At the DFT (r2SCAN) level, the tetragonal Cu2InSc2(111) surface (P4/mbm) shows a work function Φ of 3.56 eV.
According to r²SCAN+U+rVV10, orthorhombic GeMgNiO4 (Imma) has an incompressibility of 196 GPa.
According to r²SCAN+U, CrSbSiO6 (P-31c) has a ΔH_f of -2.26 eV per atom.
At the DFT (r2SCAN) level, rhombohedral Co11Si28 (R-3m) shows a volume per atom of 13.5 Å³/atom.